First-principles data

compound, case, theory, remark, log10 of the rate coefficient for desorption of the gaseous product in s⁻¹ at 250 °C, log10 of the reactive sticking probability at 250 °C
OH-terminated amorphous SiO₂ (4.1 OH nm⁻²), "reaction O-H* + RuCp2 → O-Ru(C5H5)* + CpH (RuCp2 = bis(cyclopentadienyl)ruthenium) at a full inhibitor layer of bis(dimethylamino)dimethylsilane (bound by SiMe2(NMe2)2 + H* → SiC4H12N* + C2H7N; 2.1 per nm²), less one molecule per cell,, 1.45 nm² cell, gas at 10 Pa", transition-state theory on r2SCAN+rVV10, not checked against measurements; one patch of a glass that a learned potential made; the reference layer relaxed to a lower form; the slab has a lower form; with estimated vibrations, 6.9, -21.0